First-principles data

[r²SCAN on HSE06 geometries] diamond (carbon), substitutional nickel (Ni_C), charge 0, spin 1, about C3v symmetry, nucleus: Ni with 4 C at 1.76 to 1.77 Å, part of the defect and with the most spin (remark: not checked against measurements): CQ(⁶¹Ni) = 76.7 MHz
[PBEsol on HSE06 geometries] anatase titania (space group I41/amd, #141), nickel substituting for titanium (Ni_Ti), charge -1, spin 1/2, about D2d symmetry, nucleus: Ni with 6 O at 1.85 to 1.99 Å, part of the defect and with the most spin (remark: not checked against measurements): CQ(⁶¹Ni) = 25.6 MHz